Computed values

- α-Ga2O3 (space group R-3c), [0001] axis strained uniaxially by -2%: DFT (PBEsol) mean ε_trans 0.481 %
- ScInGa2O6 (space group R3), -2% uniaxial strain along [1-100]: DFT (PBEsol) mean ε_trans 0.712 %
- GaN, [1-100] axis strained uniaxially by +2%: DFT (PBEsol) mean ε_trans -0.474 %
- HgTi2C2 (space group P4mm), [110] axis strained uniaxially by +1.5%: DFT (PBE) mean ε_trans -0.319 %
- AgCoMn2Sb2 (space group R3m), [11-20] axis strained uniaxially by -2%: DFT (PBE) mean ε_trans 0.789 %
- MoTaS2Se2 (space group P-6m2), [1-100] axis strained uniaxially by +1.5%: PBE+D3(BJ) mean ε_trans -0.267 %
- ordered W0.5Mo0.5Se0.75Te1.25 (space group P3m1), [0001] axis strained uniaxially by -1%: rev-vdW-DF2 mean ε_trans 0.075 %
- Sn4TaS10 (space group P-3m1), [1-100] axis strained uniaxially by +0.8%: rVV10 mean ε_trans -0.208 %